{"formula": "Al6PAs5", "sg": "C222, no. 21", "case": "neutral vacant arsenic site (site 3 of 3), 48-atom cell, from the pure elements", "xc": "PET-OMat-S (machine-learned potential)", "defect formation energy [eV]": 3.69}
{"formula": "Mo3Al8", "sg": "C2/m, no. 12", "xc": "r2SCAN+SOC", "remark": "doubtful: the average over energy may be far from the value at the Fermi level itself, and can even change the other way", "density of states within about 0.4 eV of the Fermi level [states/eV per atom]": 0.165}
{"formula": "LuAu3", "sg": "Pmmn, no. 59", "xc": "r2SCAN+rVV10", "energy of formation [eV per atom]": -0.75}
{"formula": "Sc4SeS3", "sg": "Cmmm, no. 65", "xc": "HSE06 hybrid DFT", "density of states within about 0.4 eV of the Fermi level [states/eV per atom]": 0.370}
{"formula": "Ta2W5", "sg": "R-3m", "xc": "GGA-PBEsol", "energy of formation [eV per atom]": -0.10}
{"formula": "Sc4InAl", "sg": "P-6m2", "case": "(11-20) surface, 9.8 Å film", "xc": "DFT-LDA", "density of states within about 0.2 eV of the Fermi level [states/eV per atom]": 1.313}
{"formula": "Pd5Au2Zn2", "sg": "C2/m, no. 12", "case": "(001) facet, 11.3 Å film", "xc": "r2SCAN+SOC", "surface energy [J/m²]": 1.45}
{"formula": "BaCdOSe", "sg": "P63mc, no. 186", "case": "substitutional copper impurity at the cadmium site, 1 in 8", "xc": "GGA-PBEsol", "net spin moment of the cell [μB]": 1, "largest spin moment on one atom [μB]": 0.364}